formula & space group & case & functional & remark & result \\
\hline
HfO2 & Pca21 & La on Hf's site next to Mg on Hf's site & hybrid DFT (HSE06) & - & E$_b$ (Fermi level in the middle of the gap, energy released on pairing) -0.20 eV; E$_b$ (Fermi level at the conduction band minimum, energy released on pairing) -0.20 eV \\
triclinic C$_{20}$H$_{12}$FeN$_8$Pd & P$\bar{1}$ & ($\bar{1}$11)-oriented surface, top layer H, then H (out of CH), a half-occupied layer of N, a half-occupied layer of C, C, a half-occupied layer of N, C (out of CH), CH$_2$ and C, from the bulk band edges & hybrid DFT (HSE06) & - & IP 5.80 eV \\
BiNiSe & P213 & (100) surface, ending in BiSe over Ni & DFT (r2SCAN) & - & scalar surface stress ½ Tr f (positive if tensile) 1.3 N/m \\
orthorhombic Ca$_4$(CN$_2$)N$_2$ & Pnma & Ca self-interstitial & r²SCAN with HSE06 band edges & further charges may be stable & PL band width W(300 K) for hole capture by the 0 state 0.61 eV \\
rhombohedral antimony triiodide & - & Te at the Sb position & r²SCAN+rVV10 with HSE06 band edges & - & (1+/0) defect level above the top of the valence band 1.20 eV; (1+/0) defect level below the bottom of the conduction band 1.41 eV; (0/1-) defect level above the top of the valence band 1.34 eV; (0/1-) defect level below the bottom of the conduction band 1.27 eV \\
Zr$_{1.25}$La$_{3.75}$Si$_4$ & P4$_1$2$_1$2 & chemically disordered alloy & DFT (r2SCAN) & - & E$_{form}$ -0.70 eV per atom \\
tetragonal NdZnAsO & P4/nmm & (101)-oriented surface, top layer Nd, then ZnO & DFT (r2SCAN) & - & γ$_{surf}$ 0.92 J m⁻² \\
cubic intermetallic Ru$_2$FeSn & Fm$\bar{3}$m & (111)-oriented surface, top layer a half-occupied layer of Fe, then Ru & DFT (r2SCAN) & - & electron work function 4.13 eV \\